Calculated properties

crystal	space group	system	theory	electronic DOS in a window of about ±0.4 eV centered on the Fermi energy [states/eV per atom]
InGa2AlAs4	C2/m	neutral Al-on-Ga antisite, 32-atom cell	DFT (PBEsol)	0.379